* Ba3Mo2O9 (R-3c), Ti_Mo: r2SCAN, against HSE06's band edges acceptor transition level relative to the valence band maximum 1.76 eV, trap depth of the deepest defect level, relative to the nearest band edge 1.76 eV
* potassium thiotellurite (K2TeS3) (Pnma): r2SCAN+rVV10 ΔEf -0.9 eV atom⁻¹
* Rb16CuHg7F32 (0 1 0) surface (Pmmm): r2SCAN γ_surf 0.2 J m⁻²
* Ca23CdZr4O32 (Cmmm): r2SCAN0 density 3.70 g cm⁻³, signed distance to the hull of all other phases (positive above) 19 meV atom⁻¹
* GaSiS3 (P-31m): r2SCAN+rVV10 density 3.23 g cm⁻³, signed distance to the hull of all other phases (positive above) 107 meV atom⁻¹, E_coh 4.07 eV atom⁻¹
* W15MoB16 (C2), (331) surface: r2SCAN γ_surf 2.6 J m⁻²
* Ti3SnO8 (Cmmm): HSE06 calculated min. direct gap 3.42 eV, calculated band gap with SOC 3.42 eV, density 5.03 g cm⁻³, signed distance to the hull of all other phases (positive above) 48 meV atom⁻¹
* Zr4GaC2 (P63/mmc): r2SCAN bulk modulus B 132 GPa
* YWN2 (P-1), neutral N vacancy: r2SCAN vacancy-induced Δμ_tot 0.90 Bohr magnetons
* DyMnOs (Imma): r2SCAN volume 18 Å3/atom
* HfPtGe (Pnma): PBEsol shear modulus μ 89 GPa, elastic modulus 232 GPa
* PrNiSb2 (P4/nmm): r2SCAN (remark: another defect is cheaper) formation energy E_f of the most favorable swap defect between two different elements 2.74 eV
* YPt2Si (1 0 1) surface (Pnma): r2SCAN adsorption energy E_ads of H at the r2SCAN level -0.56 eV, r2SCAN-calculated adsorption energy E_ads for OOH 1.675 eV, E_ads(H) − E_ads(OOH) (r²SCAN) -2.24 eV
* gallium niobate (GaNbO4) (Cmmm): r2SCAN shear modulus μ 106 GPa, elastic modulus 272 GPa
* LiCu7Ge8O8N8 (Cm): r2SCANh calculated E_gap 2.2 eV
* ScPuO4 (R-3m): r2SCAN volume 12 Å3/atom
* Ba2O (P4/nmm): r2SCAN shear modulus μ 7 GPa, elastic modulus 19 GPa
* Pt4Ag5 (3 0 1) surface (I4/mmm), slab: large: r2SCAN adsorption energy E_ads of O at the r2SCAN level 1.24 eV
* YZrN2 (R-3m), Cu_i: r2SCAN binding energy (BE) of one additional Cu atom -5.92 eV, change in cell volume induced by one extra copper atom 16.5 Å3, difference in total cell magnetic moment (with minus without one interstitial Cu atom) 0.00 Bohr magnetons
* SrGa4 (I4/mmm), (112) surface: r2SCAN E_vac − EF 3.8 eV
* La2SF4 (R-3m): HSE06 calculated min. direct gap 4.84 eV, calculated band gap with SOC 4.79 eV, density 5.67 g cm⁻³, signed distance to the hull of all other phases (positive above) 4 meV atom⁻¹
* Fe5Ni (Cmmm): r2SCAN+rVV10 bulk modulus B 191 GPa
* Lu2CdS4 thiospinel: r2SCAN+rVV10 density 5.87 g cm⁻³, signed distance to the hull of all other phases (positive above) -24 meV atom⁻¹, E_coh 5.18 eV atom⁻¹; vs lab value: density 5.85 g/cm³ (spinel)
* ScZrMnCo3 (10-11) surface (R3m): r2SCAN γ_surf 2.2 J m⁻²